First-principles data

GGA-PBE gives InBN₂ (P3m1) (remark: doubtful) a static dielectric constant κ of 43.

MACE-MPA-0 (machine-learned potential) predicts that LuAg₂GaO₄ (P1̄) (C2/m order) has a volume of 14 Å3/atom.

LDA predicts that Mg3ZnO4 (R-3m) has a second-order elastic constant C33 of 362.8 GPa, a second-order elastic constant C44 of 97.02 GPa, a Poisson's ratio (Hill) of 0.248, a polycrystalline longitudinal elastic wave velocity vl of 8.516 km s⁻¹, a polycrystalline shear wave velocity of 4.931 km s⁻¹ and a Debye temperature from elastic constants of 780.5 K.

PET-MAD-S 1.6 (machine-learned potential) gives tetragonal CaSi₂ a ΔE relative to R3̄m (form 1) of 14.59 meV/atom.

LAK gives Ti6CN5 (P2/m) (+1.5% uniaxial strain along [010]) (remark: doubtful: the average over energy may be far from the value at the Fermi level itself, and can even change the other way) a mean density of states in a window of roughly ±0.4 eV centred on EF of 0.382 states/eV per atom.

rev-vdW-DF2 gives HBr phase III a calculated bandgap energy of 4.5 eV.

vdW-DF-cx predicts that Nb₂CuCo (P4/mmm) has a mean density of states in a window of roughly ±0.4 eV centred on EF of 1.045 states/eV per atom and a largest local spin magnetic moment μ_spin of 0.118 μ_B.

rVV10 gives a sheet of HfSnS₄ a calculated bandgap energy of 0.3 eV.